Computed values

c-indium oxide, point defect Cr(In), charge +2, spin 1/2, on the In site with 6 O at a mean 2.19 Å, about C2 symmetry, nucleus: Cr with 6 O at 1.73 to 2.24 Å, part of the defect and with the most spin / hybrid DFT (HSE06) (remark: transition-metal guests' couplings missed their lab check; the orbital term is left out, and may be large) / smallest-magnitude principal HFCC Aii(⁵³Cr): -4.80 MHz / intermediate-magnitude principal value of the ⁵³Cr hyperfine tensor: 10.5 MHz / largest-magnitude principal value of the ⁵³Cr hyperfine tensor: 81.2 MHz / core-polarisation term in a_iso(⁵³Cr): 65.8 MHz